| compound | space group | method | remark | mixing enthalpy with respect to F-43m HfIrCoAl and F-43m HfIrCoIn [meV per atom] |
|---|---|---|---|---|
| Hf3Ir3Co3AlIn2 | Imm2 | vdW-DF2 | doubtful: it includes the strain energy of another functional's geometry | -0.061 |